Simulation summary

- BaCa2PN (P63/mmc): r2SCAN with the gap of HSE06, with independent particles 248 nm k value of the film 2.14, index of refraction of the film at 248 nm 2.45
- CsNdCuTe3 (P21/m), (10-1) surface: r2SCAN+rVV10 E_vac − EF 4.94 eV
- Zr3Os4Al (R-3m), (11-23) surface: r2SCAN surface energy σ 2.78 J/m²
- GaIn8Ag3 (P422), wavelength: 633, thickness: 10: PBEsol b* component in CIE L*a*b* color space 1, C*ab 1, solar absorptance of a flat surface 14 %, daylight transmittance at a film thickness of 10 nm 16 %, hyperbolic window width ΔE 0.00 eV, reflectance contrast between polarisations at 633 nm 1 points
- stannite Cu2ZnSiTe4 (I-42m), temperature: 600, bands: hse06, carriers: electrons, doping: 19: strained cells' levels (r2SCAN, without spin-orbit coupling) conduction-band deformation potential 4.0 eV
- ScGaO3 (P63cm): r2SCAN lattice contribution to the thermal conductivity at room temperature, maximized over direction (Boltzmann equation, r2SCAN functional) 13.40 W/m-K
- Ta2YbO6 (Pnma): HSE06 calculated bandgap 0.93 eV
- MoNbO4 (Pbcn): r2SCAN+U shear modulus of elasticity 88 GPa, Young's modulus (Y) 233 GPa